Computed values

r2SCAN+rVV10 run on KAcSe4 (P4/nbm) finished: field gradient Vzz (Se) = 56.8 ×10²¹ V/m², field gradient's asymmetry (Se) = 0.03
r2SCAN run on Fe2Rh4ZnAl (#123) finished: field gradient Vzz (Rh) = -1.05 ×10²¹ V/m², field gradient's asymmetry (Rh) = 0.94, field gradient Vzz (Zn) = 0.13 ×10²¹ V/m², field gradient's asymmetry (Zn) = 0.00, quadrupole coupling size (Zn) = 0.380 MHz, highest NQR line (Zn) = 0.114 MHz
r2SCAN+U+rVV10 run on CsTlCuCl4 (#11) finished: field gradient Vzz (Cu) = -16.6 ×10²¹ V/m², field gradient's asymmetry (Cu) = 0.46, quadrupole coupling size (Cu) = 88.5 MHz, highest NQR line (Cu) = 45.7 MHz
r2SCAN run on La3Sc2Mg3 (#71) finished: field gradient Vzz (Sc) = 1.26 ×10²¹ V/m², field gradient's asymmetry (Sc) = 0.36, quadrupole coupling size (Sc) = 6.68 MHz, highest NQR line (Sc) = 1.41 MHz
r2SCAN run on Zr3RuCu2 (#123) finished: field gradient Vzz (Ru) = -1.62 ×10²¹ V/m², field gradient's asymmetry (Ru) = 0.00, quadrupole coupling size (Ru) = 18.0 MHz, highest NQR line (Ru) = 5.41 MHz, field gradient Vzz (Cu) = 1.08 ×10²¹ V/m², field gradient's asymmetry (Cu) = 0.00
r2SCAN+rVV10 run on PtSe (R-3m) finished: field gradient Vzz (Se) = -8.09 ×10²¹ V/m², field gradient's asymmetry (Se) = 0.00
r2SCAN+rVV10 run on C10H18Cu2N4O10 (#2) finished: field gradient Vzz (Cu) = -8.24 ×10²¹ V/m², field gradient's asymmetry (Cu) = 0.30, quadrupole coupling size (Cu) = 43.8 MHz, highest NQR line (Cu) = 22.3 MHz
r2SCAN+U run on Tl2InNpI6 (#146) finished: field gradient Vzz (In) = 0.83 ×10²¹ V/m², field gradient's asymmetry (In) = 0.00, quadrupole coupling size (In) = 15.4 MHz, highest NQR line (In) = 2.57 MHz
r2SCAN+U run on Ca5Co2Sc2O12 (#5) finished: field gradient Vzz (Co) = 12.9 ×10²¹ V/m², field gradient's asymmetry (Co) = 0.94, quadrupole coupling size (Co) = 131 MHz, highest NQR line (Co) = 25.4 MHz
r2SCAN run on Pd2Pt12B5 (C2/m) finished: field gradient Vzz (Pd) = -3.00 ×10²¹ V/m², field gradient's asymmetry (Pd) = 0.87, quadrupole coupling size (Pd) = 47.9 MHz, highest NQR line (Pd) = 12.9 MHz
r2SCAN run on SrAg2GaGe (#107) finished: field gradient Vzz (Sr) = 1.59 ×10²¹ V/m², field gradient's asymmetry (Sr) = 0.00, quadrupole coupling size (Sr) = 11.8 MHz, highest NQR line (Sr) = 1.96 MHz, field gradient Vzz (Ag) = -3.80 ×10²¹ V/m², field gradient's asymmetry (Ag) = 0.07
r2SCAN run on Ba2GdTaO6 (#225) finished: field gradient Vzz (Ba) = 0.00 ×10²¹ V/m², field gradient Vzz (Gd) = 0.00 ×10²¹ V/m², field gradient Vzz (Ta) = 0.00 ×10²¹ V/m², field gradient Vzz (O) = -1.12 ×10²¹ V/m², field gradient's asymmetry (O) = 0.00, quadrupole coupling size (O) = 0.696 MHz
r2SCAN run on Y2MnGa10 (I4/mmm) finished: field gradient Vzz (Y) = 4.78 ×10²¹ V/m², field gradient's asymmetry (Y) = 0.00, field gradient Vzz (Mn) = -3.27 ×10²¹ V/m², field gradient's asymmetry (Mn) = 0.00, quadrupole coupling size (Mn) = 26.1 MHz, highest NQR line (Mn) = 7.82 MHz
r2SCAN run on Ag8Zn2Ga (#12) finished: field gradient Vzz (Zn) = -1.02 ×10²¹ V/m², field gradient's asymmetry (Zn) = 0.53, quadrupole coupling size (Zn) = 3.00 MHz, highest NQR line (Zn) = 0.857 MHz, field gradient Vzz (Ga) = -1.59 ×10²¹ V/m², field gradient's asymmetry (Ga) = 0.27
r2SCAN+U run on CsK2PuO5 (#71) finished: field gradient Vzz (Cs) = 16.9 ×10²¹ V/m², field gradient's asymmetry (Cs) = 0.46, quadrupole coupling size (Cs) = 1.40 MHz, highest NQR line (Cs) = 0.294 MHz, field gradient Vzz (K) = -2.04 ×10²¹ V/m², field gradient's asymmetry (K) = 0.50
r2SCAN+rVV10 run on Ra2US6 (#137) finished: field gradient Vzz (Ra) = 15.2 ×10²¹ V/m², field gradient's asymmetry (Ra) = 0.33